Calculated properties

Calculations on monoclinic sodium trititanate (Na2Ti3O7) (P21/m) with r2SCAN yield a separation between the STH level and the top of the valence band of 2.41 eV, a STH binding energy of 1.01 eV and a depth of the self-trapped hole level on O of 2.41 eV.

Calculations on tetragonal OSb2Sr4 (I4mm) with G0W0 with spin-orbit coupling yield a calculated E_g of 1.88 eV.

With r2SCAN+rVV10, we obtain for Na3BiO4 (P2/c) a bulk modulus B_0 of 72 GPa.

With r2SCAN, we obtain for orthorhombic MgCoNi intermetallic (Amm2) an average energy of a set of vacancies of 1.55 eV.